bare Co(0001), surface Co atom (bonded to 9 Co, and to Al of the adsorbate; 0.2 Å above the adsorbate-free surface's top heavy atom; one of 2 alike) beside the adsorbed product of the step AlHMe2 → AlMe2* + H*, coverage 1.19 per nm² | r2SCAN ΔSCF on r2SCAN+rVV10 geometries (remark: its lab check passed, but had no case like this; the product may have lower forms; about the mean of a spin-split line) | XPS chemical shift of Co 2p3/2 from the substrate component -0.06 eV | initial-state component of the Co 2p3/2 binding energy shift with respect to the substrate line -0.13 eV | final-state relaxation term in BE(Co 2p3/2) − BE(substrate Co 2p3/2) 0.07 eV